Calculated properties

Calculations on a gain peak (mostly the rock of CH3 bonded to O) in the infrared difference spectrum (after less before, reacting groups only, field normal to the surface, 20 cm-1 line width) of the step O-H* + SiPh(OMe)3 → O-SiPh(OMe)2* + MeOH on hydroxyl-covered (0001) face of alpha-Al2O3 with 15.3 bridged OH groups/nm² (1.4 nm² supercell) with r²SCAN+rVV10 (remark: not checked against measurements; the product may have lower forms) yield a ΔI_IR gained per cell (equal-height single line) of 11 km/mol.

With r²SCAN+rVV10, we obtain for a gain peak (mostly the O-H stretch of weakly hydrogen-bonded OH bonded to Ga) in the infrared difference spectrum (after less before, reacting groups only, field normal to the surface, 20 cm-1 line width) of the step O-H* + MoO2Cl2 → O-MoO2Cl* + HCl on GaAs(110) fully covered with Ga–OH and As–H groups (one adsorbate per top-layer Ga or As) (1.4 nm² supercell) (remark: not checked against measurements; the product may have lower forms) a ΔI_IR gained per cell (equal-height single line) of 4.3 km/mol.

Calculations on a gain peak (mostly the antisymmetric Ge-H stretch of GeH2 bonded to Ge and Si) in the infrared difference spectrum (after less before, reacting groups only, field normal to the surface, 20 cm-1 line width) of the step Ge2H6(g) → Ge2H5* + H* (at the two atoms of one dimer (bare Si and bare Si)) on otherwise H-covered Si(001)-2×1 (2.4 nm² cell) with r²SCAN+rVV10 (remark: not checked against measurements; the product may have lower forms) yield a ΔI_IR gained per cell (equal-height single line) of 21 km/mol.

Calculations on a gain peak (mostly the symmetric N-H stretch of weakly hydrogen-bonded NH2 bonded to Si) in the infrared difference spectrum (after less before, reacting groups only, field normal to the surface, 20 cm-1 line width) of the step N-H* + SiMe3(NMe2) → N-SiMe3* + HNMe2 on amorphous Si3N4 surface carrying 4.3 × 10¹⁴ NH2/cm² and 4.3 × 10¹⁴ NH/cm² (1.2 nm² supercell) with r²SCAN+rVV10 (remark: not checked against measurements; one small patch, and a learned potential made the glass; the product may have lower forms) yield a ΔI_IR gained per cell (equal-height single line) of 3.1 km/mol.

Calculations on a gain peak (mostly the C-C stretch of CH bonded to two C and Ru) in the infrared difference spectrum (after less before, reacting groups only, field normal to the surface, 20 cm-1 line width) of the step RuCp2 → Ru(C5H5)* + C5H5* on bare W(110) (1.1 nm² cell) with r²SCAN+rVV10 (remark: not checked against measurements; the product may have lower forms) yield a ΔI_IR gained per cell (equal-height single line) of 1.8 km/mol.

With r²SCAN+rVV10, we obtain for a gain peak (mostly the antisymmetric C-H stretch of CH3 bonded to Si) in the infrared difference spectrum (after less before, reacting groups only, field normal to the surface, 20 cm-1 line width) of the step SiH3CH3(g) → SiH2CH3* + H* (at the two atoms of one dimer (bare Si and bare Si)) on clean Si0.25Ge0.75(001)-(2×1) surface (2.5 nm² supercell) (remark: not checked against measurements; the product may have lower forms) a ΔI_IR gained per cell (equal-height single line) of 3.1 km/mol.

With r²SCAN+rVV10, we obtain for a gain peak (mostly the antisymmetric S-H stretch of hydrogen-bonded SH2 bonded to Zn) in the infrared difference spectrum (after less before, reacting groups only, field normal to the surface, 20 cm-1 line width) of the step S-H* + MoO2Cl2 → S-MoO2Cl* + HCl on zinc-blende ZnS(110), with one H2S for each top Zn, a third of them split into SH and H (1.2 nm² cell) (remark: not checked against measurements; the product may have lower forms) a ΔI_IR gained per cell (equal-height single line) of 15 km/mol.

With r²SCAN+rVV10, we obtain for a gain peak (mostly the O-H stretch of OH bonded to three Mo) in the infrared difference spectrum (after less before, reacting groups only, field normal to the surface, 20 cm-1 line width) of the step H2O → OH* + H* (H2O dissociates at a bond to H) on adsorbate-free Mo(110) (1.1 nm² supercell) (remark: not checked against measurements; the product may have lower forms) a ΔI_IR gained per cell (equal-height single line) of 45 km/mol.

Calculations on a gain peak (mostly the wag of CH2 bonded to two C) in the infrared difference spectrum (after less before, reacting groups only, field normal to the surface, 20 cm-1 line width) of the step O-H* + Si(nPr)Cl3 → O-Si(nPr)Cl2* + HCl on hydroxylated monoclinic HfO2(-111), with 2.3 terminal OH and 2.3 bridging OH per nm² (1.3 nm² cell) with r²SCAN+rVV10 (remark: not checked against measurements; the product may have lower forms) yield a ΔI_IR gained per cell (equal-height single line) of 1.8 km/mol.

Calculations on a gain peak (mostly the antisymmetric C-H stretch of CH3 bonded to N; the 2nd highest in wavenumber of 3 such) in the infrared difference spectrum (after less before, reacting groups only, field normal to the surface, 20 cm-1 line width) of the step N-H* + Hf(NMe2)4 → N-Hf(NMe2)3* + HNMe2 on AlN(10-10) fully covered with Al–NH2 and N–H groups (one adsorbate per top-layer Al or N) (0.9 nm² supercell) with r²SCAN+rVV10 (remark: not checked against measurements; noisy force constants; the product may have lower forms) yield a ΔI_IR gained per cell (equal-height single line) of 23 km/mol.

Calculations on a gain peak (mostly the Si-O stretch of O bonded to Mo and Si) in the infrared difference spectrum (after less before, reacting groups only, field normal to the surface, 20 cm-1 line width) of the step O-Mo(NMe2)3* → O-MoH(NMe2)2* + MeN=CH2 (earlier: Mo(NMe2)4 binds at O-H and loses NMe2 as HNMe2) on α-cristobalite SiO2(101) slab bearing 4.9 single silanols (≡Si-OH) per square nanometer of surface (1.6 nm² supercell) with r²SCAN+rVV10 (remark: not checked against measurements; the product may have lower forms) yield a ΔI_IR gained per cell (equal-height single line) of 350 km/mol.

With r²SCAN+rVV10, we obtain for a gain peak (mostly the umbrella of CH3 bonded to N) in the infrared difference spectrum (after less before, reacting groups only, field normal to the surface, 20 cm-1 line width) of the step SiMe3(NMe2) → SiMe3* + NMe2* on adsorbate-free Cu(110) (1.1 nm² supercell) (remark: not checked against measurements; the product may have lower forms) a ΔI_IR gained per cell (equal-height single line) of 1.4 km/mol.

Calculations on a gain peak (mostly the C-H stretch of CH3 bonded to N; the higher in wavenumber of 2 such) in the infrared difference spectrum (after less before, reacting groups only, field normal to the surface, 20 cm-1 line width) of the step SiMe3(NMe2) → SiMe3* + NMe2* on adsorbate-free monoclinic ZrO2(-111) (1.3 nm² supercell) with r²SCAN+rVV10 (remark: not checked against measurements; the product may have lower forms) yield a ΔI_IR gained per cell (equal-height single line) of 33 km/mol.

Calculations on a gain peak (mostly the rock of CH3 bonded to N; the highest in wavenumber of 3 such) in the infrared difference spectrum (after less before, reacting groups only, field normal to the surface, 20 cm-1 line width) of the step Ge-H* + Hf(NMe2)4 → Ge-Hf(NMe2)3* + HNMe2 on Ge(100)-(2×1), with one H on each dimer atom (1.3 nm² cell) with r²SCAN+rVV10 (remark: not checked against measurements; the product may have lower forms) yield a ΔI_IR gained per cell (equal-height single line) of 13 km/mol.

Calculations on a gain peak (mostly the antisymmetric deformation of CH3 bonded to N) in the infrared difference spectrum (after less before, reacting groups only, field normal to the surface, 20 cm-1 line width) of the step SiMe3(NMe2) → SiMe3* + NMe2* on clean β-Ga2O3(010) surface (1.4 nm² supercell) with r²SCAN+rVV10 (remark: not checked against measurements; the product may have lower forms) yield a ΔI_IR gained per cell (equal-height single line) of 6.4 km/mol.

Calculations on a gain peak (mostly the O-H stretch of hydrogen-bonded OH bonded to Si; the 2nd highest in wavenumber of 3 such) in the infrared difference spectrum (after less before, reacting groups only, field normal to the surface, 20 cm-1 line width) of the step O-H* + HfCl4 → O-HfCl3* + HCl on 4H-SiC(0001):OH (1 OH per top Si) (1.0 nm² supercell) with r²SCAN+rVV10 (remark: not checked against measurements; an idealized termination; the product may have lower forms) yield a ΔI_IR gained per cell (equal-height single line) of 230 km/mol.

Calculations on a gain peak (mostly the O-H stretch of weakly hydrogen-bonded OH bonded to three Zn) in the infrared difference spectrum (after less before, reacting groups only, field normal to the surface, 20 cm-1 line width) of the step O-H* + SiMe3(NMe2) → O-SiMe3* + HNMe2 on ZnO(0001) (wurtzite, hydroxylated, bridging OH 5.6/nm²) (1.1 nm² supercell) with r²SCAN+rVV10 (remark: not checked against measurements; the slab has an unscreened polarization field; the product may have lower forms) yield a ΔI_IR gained per cell (equal-height single line) of 12 km/mol.

Calculations on a gain peak (mostly the O-H stretch of weakly hydrogen-bonded OH bonded to Ga) in the infrared difference spectrum (after less before, reacting groups only, field normal to the surface, 20 cm-1 line width) of the step O-ZrCl3* + H2O → O-ZrCl2(OH)* + HCl (earlier: ZrCl4 binds at O-H and loses Cl as HCl) on amorphous InGaZnO4 with 6.9 OH/nm² (1.2 nm² supercell) with r²SCAN+rVV10 (remark: not checked against measurements; one small patch, and a learned potential made the glass; other bonds also changed, which the equation doesn't show; the product may have lower forms) yield a ΔI_IR gained per cell (equal-height single line) of 1.5 km/mol.

With r²SCAN+rVV10, we obtain for a gain peak (mostly the symmetric P-H stretch of PH2 bonded to P) in the infrared difference spectrum (after less before, reacting groups only, field normal to the surface, 20 cm-1 line width) of the step PH3(g) + H* → PH2* + H2(g) (at a surface P atom; with one H on each dimer) on H-terminated In0.5Ga0.5P(001)-(2×2) (1.3 nm² supercell) (remark: not checked against measurements; the product may have lower forms) a ΔI_IR gained per cell (equal-height single line) of 8.4 km/mol.

With r²SCAN+rVV10, we obtain for a gain peak (mostly the C-H stretch of CH bonded to two C and Ru) in the infrared difference spectrum (after less before, reacting groups only, field normal to the surface, 20 cm-1 line width) of the step Ru(EtCp)2 → C14H17Ru* + H* (Ru(EtCp)2 dissociates at a C-H bond of an ethyl's CH3) on bare Ir(111) (1.0 nm² cell) (remark: not checked against measurements; the product may have lower forms) a ΔI_IR gained per cell (equal-height single line) of 5.7 km/mol.

Calculations on a gain peak (mostly the antisymmetric deformation of CH3 bonded to Si; the higher in wavenumber of 2 such) in the infrared difference spectrum (after less before, reacting groups only, field normal to the surface, 20 cm-1 line width) of the step SiMe3(NMe2) → SiMe3* + NMe2* on bare hexagonal La2O3(0001) (1.2 nm² supercell) with r²SCAN+rVV10 (remark: not checked against measurements; the product may have lower forms) yield a ΔI_IR gained per cell (equal-height single line) of 10 km/mol.